Calculated properties

[PET-OMat-S (machine-learned potential)] Nb3VMo4 (#123): K0 = 212 GPa
[MACE-MPA-0+D3(BJ) (machine-learned potential)] Mg5Se2Te3 (#160): K0 = 48 GPa
[PET-MAD-S 1.6 (machine-learned potential)] ScAg2Zn3 (#191): K0 = 87 GPa
[PET-OMat-S (machine-learned potential)] KLi2Ag2NBr2 (#166): K0 = 32 GPa
[DFT (PBEsol)] Hg2STe (#122): K0 = 50 GPa
[PET-OMat-S+D3(BJ) (machine-learned potential)] ZnSbI (Cmcm): K0 = 22 GPa
[PET-OMAD-S+D3(BJ) (machine-learned potential)] SiBiTe3 (#162): K0 = 33 GPa
[DFT (PBEsol)] AlB4Sb5 (#160): K0 = 84 GPa
[hybrid DFT (HSE06)] Sc2PtGa3 (#156): K0 = 98 GPa
[PET-OMat-S (machine-learned potential)] SrMgCu2Zn2 (#164): K0 = 52 GPa
[DFT (PBEsol)] InSc3O6 (#148): K0 = 146 GPa
[DFT (PBEsol)] CaCu2Zn3 (#191): K0 = 87 GPa
[SevenNet-l3i5 (machine-learned potential)] Mo4GeSi7 (#25): K0 = 205 GPa
[DFT (PBEsol)] Ag2CuVTe4 (#111): K0 = 25 GPa
[MACE-MPA-0 (machine-learned potential)] Sc2CoAl8 (#123): K0 = 104 GPa
[HSE06+D3(BJ)] In4TeSeS2 (Cm): K0 = 31 GPa